DFT results

With B2GP-PLYP-D3(BJ)//ωB97X-D3(BJ), we obtain for the gas-phase dissociative ionization e⁻ + AlCpMe2 → AlMe2⁺ + Cp + 2 e⁻ (remark: not checked against measurements) a thermochemical threshold energy at 0 K of 9.48 eV.
With B2GP-PLYP-D3(BJ)//ωB97X-D3(BJ), we obtain for I atom elimination from CBr3I upon gas-phase electron capture to leave the CBr3⁻ anion (remark: not checked against measurements) a thermochemical threshold energy at 0 K of -0.57 eV.
With B2GP-PLYP-D3(BJ)//ωB97X-D3(BJ), we obtain for the gas-phase ion-pair formation e⁻ + MoHF5 → MoHF4⁺ (rearranged) + F⁻ + e⁻ (remark: not checked against measurements; lacks the spin-orbit correction) a thermochemical threshold energy at 0 K of 9.41 eV.
Calculations on dissociative attachment of a free electron to an isolated AuH molecule to form Au⁻ and H with CCSD(T)//ωB97X-D3(BJ) (remark: not checked against measurements) yield a thermochemical threshold energy at 0 K of 0.82 eV.
Calculations on the gas-phase dissociative electron attachment e⁻ + Hf(CF3)(OMe)3 → Hf(OMe)3 + CF3⁻ with r2SCAN-D4//ωB97X-D3(BJ) (remark: not checked against measurements) yield a thermochemical threshold energy at 0 K of 1.78 eV.
With r2SCAN-D4//ωB97X-D3(BJ), we obtain for dissociative electron attachment to gas-phase AlBrI2 yielding I⁻ and AlBrI (remark: not checked against measurements) a thermochemical threshold energy at 0 K of 0.27 eV.
With CCSD(T)//ωB97X-D3(BJ), we obtain for F atom elimination from GeH2FCl upon gas-phase electron capture to leave the GeH2Cl⁻ anion (remark: not checked against measurements) a thermochemical threshold energy at 0 K of 3.13 eV.
With B2GP-PLYP-D3(BJ)//ωB97X-D3(BJ), we obtain for the gas-phase dissociative ionization e⁻ + FeMe → Fe⁺ + CH3 + 2 e⁻ (remark: not checked against measurements; spin-contaminated; a ground state's spin is unsure) a thermochemical threshold energy at 0 K of 9.25 eV.
With r2SCAN-D4//ωB97X-D3(BJ), we obtain for the gas-phase dissociative ionization e⁻ + AsMe2(NCO) → AsMe(NCO)⁺ + CH3 + 2 e⁻ (remark: not checked against measurements) a thermochemical threshold energy at 0 K of 10.49 eV.
With CCSD(T)//ωB97X-D3(BJ), we obtain for dissociative electron attachment to gas-phase BClBr yielding Cl⁻ and BBr (remark: not checked against measurements) a thermochemical threshold energy at 0 K of -0.13 eV.
Calculations on the gas-phase dissociative ionization e⁻ + MoCp(NH2) → Mo(NH2)⁺ + Cp + 2 e⁻ with PBE0-D3(BJ)//ωB97X-D3(BJ) (remark: not checked against measurements) yield a thermochemical threshold energy at 0 K of 10.51 eV.
Calculations on the gas-phase dissociative electron attachment e⁻ + n-C3F7OCH3 → n-C3F7 + OCH3⁻ (parent molecule: heptafluoropropyl methyl ether) with r2SCAN-D4//ωB97X-D3(BJ) (remark: not checked against measurements) yield a thermochemical threshold energy at 0 K of 2.52 eV.
With B2GP-PLYP-D3(BJ)//ωB97X-D3(BJ), we obtain for the gas-phase dissociative ionization e⁻ + Ni(CO)3(CNMe) → Ni(CO)2(CNMe)⁺ + CO + 2 e⁻ (CNMe: methyl isocyanide) (remark: not checked against measurements; the double hybrid and the other functionals disagree) a thermochemical threshold energy at 0 K of 10.17 eV.
Calculations on Br atom elimination from SnOBr2 upon gas-phase electron capture to leave the SnOBr⁻ anion with PBE0-D3(BJ)//ωB97X-D3(BJ) (remark: not checked against measurements) yield a thermochemical threshold energy at 0 K of -0.83 eV.
Calculations on the gas-phase dissociative ionization e⁻ + TiCpF3 → TiF3 + Cp⁺ + 2 e⁻ with ωB97M-V//ωB97X-D3(BJ) (remark: not checked against measurements) yield a thermochemical threshold energy at 0 K of 11.30 eV.
With B2GP-PLYP-D3(BJ)//ωB97X-D3(BJ), we obtain for the gas-phase dissociative ionization e⁻ + SbMe2(iPr) → SbMe2⁺ + iPr + 2 e⁻ (remark: not checked against measurements) a thermochemical threshold energy at 0 K of 9.69 eV.
With ωB97M-V//ωB97X-D3(BJ), we obtain for the gas-phase dissociative electron attachment e⁻ + TaCl5 → TaCl4 + Cl⁻ (remark: not checked against measurements) a thermochemical threshold energy at 0 K of -0.07 eV.
Calculations on the gas-phase dissociative electron attachment e⁻ + WO(NH2) → W(NH2) + O⁻ with r2SCAN-D4//ωB97X-D3(BJ) (remark: not checked against measurements; a ground state's spin is unsure) yield a thermochemical threshold energy at 0 K of 6.38 eV.
With r2SCAN-D4//ωB97X-D3(BJ), we obtain for the gas-phase ion-pair formation e⁻ + SiMe2(NEt2) → SiMe(NEt2)⁺ + CH3⁻ + e⁻ (remark: not checked against measurements) a thermochemical threshold energy at 0 K of 9.34 eV.
Calculations on dissociative electron attachment to gas-phase Ta(CF3)Cl4 forming CF3⁻ and TaCl4 with r2SCAN-D4//ωB97X-D3(BJ) (remark: not checked against measurements) yield a thermochemical threshold energy at 0 K of 0.60 eV.
Calculations on dissociative electron ionisation of an isolated BO2 molecule into BO⁺, atomic oxygen and 2 outgoing electrons with r2SCAN-D4//ωB97X-D3(BJ) (remark: not checked against measurements) yield a thermochemical threshold energy at 0 K of 19.07 eV.
Calculations on the gas-phase dissociative ionization e⁻ + Ni(OH) → Ni + OH⁺ + 2 e⁻ with r2SCAN-D4//ωB97X-D3(BJ) (remark: not checked against measurements; the double hybrid and the other functionals disagree; an electronic state is unsure) yield a thermochemical threshold energy at 0 K of 16.41 eV.
Calculations on the gas-phase dissociative ionization e⁻ + SiH3(CH2Ph) → SiH3 + CH2Ph⁺ + 2 e⁻ with B2GP-PLYP-D3(BJ)//ωB97X-D3(BJ) (remark: not checked against measurements) yield a thermochemical threshold energy at 0 K of 10.30 eV.
Calculations on the gas-phase dissociative ionization e⁻ + ZrCl3(NEt2) → ZrCl2(NEt2)⁺ (rearranged) + Cl + 2 e⁻ with B2GP-PLYP-D3(BJ)//ωB97X-D3(BJ) (remark: not checked against measurements) yield a thermochemical threshold energy at 0 K of 11.51 eV.